First-principles data

BaAg2GeSe4 [#23], potassium incorporated on the barium sublattice (K(Ba)) by r²SCAN+rVV10 with HSE06 band edges (remark: Its formation energy is below zero at every Fermi level, so either the crystal takes up this defect in bulk, or a competing phase that would limit it isn't listed) -> (0/−) acceptor level above the valence band 0.04 eV, (0/−) acceptor level below the conduction band 0.89 eV
Ba2NiTeO6 [R-3m], (10-14) surface, ending in half a plane of Ba over O by r²SCAN+U -> displacement of surface barium atoms away from the middle of the slab -0.25 Å
ZnIn2Se3Te [#82], random alloy by r²SCAN+rVV10 -> average Zn–Se bond length 2.47 Å, average Zn–Te bond length 2.63 Å, average In–Se bond length 2.61 Å, average In–Te bond length 2.78 Å
monoclinic Ga2O3, beryllium-vacancy pair (Be(Ga)–Vac(O)) by r2SCAN -> binding energy (Be(Ga)′ + Vac(O)•• -> (Be(Ga)-Vac(O))•, > 0 is attractive) 1.88 eV, binding energy (Be(Ga)′ + Vac(O)× -> (Be(Ga)-Vac(O))′, > 0 is attractive) 0.19 eV